Simulation summary

compound	system	theory	remark	harmonic vibrational frequency [1/cm]
α-cristobalite SiO2(101) with 4.9 single silanols per nm²	band of the bend of OH bonded to Al (mixed with the motion of the slab's own bonds; the lower in wavenumber of 2 such; one mode per cell) at the reacting site before the step Al-O-H* + Hf(NMe2)4 → Al-O-Hf(NMe2)3* + HNMe2 (earlier: AlMe3 monomer binds at O-H and loses Me as CH4, then H2O replaces the grafted group's Me with OH, releasing CH4 (twice)), 1.6 nm² cell	rev-vdW-DF2	such values missed their lab check in r2SCAN+rVV10; less sure, as it couples to atoms that were held	652